monoclinic HfO₂, Bi(Hf) defect, spin magnetic moments of 1 and 0 μB in charge states 0 and -1, respectively | DD-r2SCAN (remark: one charge is never the lowest (negative U); the host also self-traps holes; such barriers missed their lab check, and real ones can be far lower) | classical activation energy for hole capture at charge -1, from the CC diagram: 0.73 eV | Marcus-theory energy barrier to hole capture, initial charge -1: 0.52 eV